| crystal | symmetry | system | method | work function [eV] |
|---|---|---|---|---|
| GdNiSi₂ | Cmcm, orthorhombic | (100) surface | DFT (r2SCAN) | 4.2 |